At the r2SCAN level, Nd6O25Ti8 (P-1, No. 2) (remark: 4f moments left out) shows a net moment of 0.0 μB per atom.
According to PBEsol, BRh3Th (Pm-3m, No. 221) has a phonon-limited resistivity at 300 K along the best direction, with spin-orbit coupling of 14.18 μΩ cm, a ratio of the highest to the lowest resistivity by direction, with spin-orbit coupling of 1, a phonon-limited resistivity at 77 K by Ziman's formula, with spin-orbit coupling of 2.30 μΩ cm, a rise of the phonon-limited resistivity with temperature at 300 K, with spin-orbit coupling of 0.376 % per K, a Drude lifetime of the electrons at 300 K, with spin-orbit coupling of 71.7 fs and a plasma energy in PBEsol, with spin-orbit coupling of 2.19 eV.